Calculated properties

[r²SCAN+rVV10] K2 Se4 Sn1 Zn1 (No. 121): average net Bader charge per K atom = 0.81 e, average net Bader charge per Zn atom = 0.81 e, average net Bader charge per Sn atom = 1.27 e, average net Bader charge per Se atom = -0.92 e
[r2SCAN meta-GGA] Mg1 Sc1 Sn4 (No. 140): average net Bader charge per Sc atom = 1.43 e, average net Bader charge per Mg atom = 1.54 e, average net Bader charge per Sn atom = -0.74 e
[r2SCAN meta-GGA] H1 Na3 O8 S2 (No. 14): average net Bader charge per Na atom = 0.91 e, average net Bader charge per H atom = 0.68 e, average net Bader charge per S atom = 4.08 e, average net Bader charge per O atom = -1.44 e
[r2SCAN meta-GGA] Ir1 Ni2 W1 (No. 59): average net Bader charge per W atom = 1.06 e, average net Bader charge per Ni atom = -0.09 e, average net Bader charge per Ir atom = -0.87 e